Computed values

Calculations on Ba4Cl3F5 (space group Pm) with DFT-PBEsol (remark: doubtful: the cell and its end members may not have kept one structure) yield a mixing energy relative to BaF2 and BaCl2 in the Pnma structure of 48.92 meV/atom.